Simulation summary

We ran RPBE//rev-vdW-DF2 on the surface reaction SiFN(CH3)2(a) → N(CH3)2(a) + SiF(a) over Si-terminated IrSi(011) (axes b < a < c) and found that its activation energy (E_a) relative to the adsorbed reactant state is 0.65 eV.
We ran r2SCAN+rVV10//rev-vdW-DF2 on cyclo[CCCH2CH2CHCHCH2CH]* → cyclo[CCCH2CH2CCHCH2CH]* + H* on Ru(0001) (remark: the same calculation in rev-vdW-DF2 missed its lab check) and found that its activation energy (E_a) relative to the adsorbed reactant state is 0.32 eV.
We ran rev-vdW-DF2 on the elementary step AlCl2* → AlCl* + Cl* at the Al/Sc-terminated (111) surface of Al3Sc (remark: this method missed its lab check) and found that its activation energy (E_a) relative to the adsorbed reactant state is 0.21 eV.
We ran RPBE//rev-vdW-DF2 on the reaction Rh(CH3CH(CH2)CH3)Cl2* → Rh(CH3C(CH2)CH3)Cl2* + H* on Al/Rh-terminated RhAl(110) (remark: the saddle is mainly another motion than the bond's breaking; further bonds break past the saddle) and found that its activation energy (E_a) relative to the adsorbed reactant state is 0.38 eV.